{"formula": "ZrV2Te4", "sg": "C2/m", "case": "on the lattice of TiV2Te4", "xc": "DFT-r2SCAN", "net spin moment [Bohr magnetons per atom]": 0.54}
{"formula": "palladium vanadium molybdenum selenide (Pd₂VMo₂Se₁₀)", "sg": "No. 164", "xc": "DFT-HSE06", "net spin moment [Bohr magnetons per atom]": 0.08}
{"formula": "KTiF₂Cl₂", "sg": "No. 123", "xc": "vdW-DF-cx", "net spin moment [Bohr magnetons per atom]": 0.17}
{"formula": "CoPt₄Ni₂Cu intermetallic", "sg": "No. 99", "xc": "DFT-HSE06", "net spin moment [Bohr magnetons per atom]": 0.72}